First-principles data

Q: What does DFT-r2SCAN give for an In atom (bonded to 6 O; 2.96 Å from the defect) at interstitial H (charge +1; as a hydroxyl; nearest metals In at 2.5 Å, In at 2.5 Å, In at 2.8 Å, In at 3.0 Å and In at 3.1 Å) in amorphous In-Ga oxide (In:Ga = 2:1) (remark: not checked against measurements; a learned potential made the glass; without the cell's charged background, about 0.2 eV higher per unit of positive charge; with the core hole its sign may differ)?
A: The initial-state indium 1s core-electron binding energy minus its mean value in the film without defects is 0.47 eV and the In 1s binding energy shift in the initial-state approximation, relative to the same atom without the defect is 0.12 eV.

Task: estimate the DFT-r2SCAN result for an In atom (bonded to 4 O; 3.36 Å from the defect) at interstitial H (charge -1; as a hydroxyl; nearest metals Zn at 2.5 Å, In at 2.8 Å, In at 3.0 Å, In at 3.1 Å and Zn at 3.2 Å) in amorphous indium gallium zinc oxide with an atomic ratio of In:Ga:Zn = 2:1:2 (remark: not checked against measurements; a learned potential made the glass; metals trap two of the electrons, and in HSE06 such forms are almost never as stable as charge +1; without the cell's charged background, about 0.2 eV higher per unit of positive charge; with the core hole its sign may differ).
Answer: initial-state indium 1s core-electron binding energy minus its mean value in the film without defects -0.24 eV and In 1s binding energy shift in the initial-state approximation, relative to the same atom without the defect 0.08 eV

Task: estimate the DFT-r2SCAN result for an In atom (bonded to 6 O; 3.45 Å from the defect) at an O vacancy (charge +2; the missing O was bonded to 1 In and 2 Ga; nearest metals Ga at 2.1 Å, Ga at 2.2 Å, In at 2.8 Å, In at 3.4 Å and In at 3.5 Å) in amorphous In-Ga-Zn oxide (In:Ga:Zn = 3:1:1) (remark: not checked against measurements; a learned potential made the glass; without the cell's charged background, about 0.2 eV higher per unit of positive charge; with the core hole its sign may differ).
Answer: initial-state indium 1s core-electron binding energy minus its mean value in the film without defects -0.21 eV and In 1s binding energy shift in the initial-state approximation, relative to the same atom without the defect 0.25 eV